InAlBi2 (Pmmm) by RPBE → calculated energy gap 0.00 eV
Sn3SiC4 (P-43m), -1.6% biaxial strain in the (001) plane by DFT-LDA → calculated energy gap 1.62 eV
KNaI2 (R-3m), +1.5% biaxial strain in the (0001) plane by GW (G0W0 from PBE) → calculated energy gap 5.83 eV
Al2SeS (P-6m2) by DFT-LDA → calculated energy gap 1.16 eV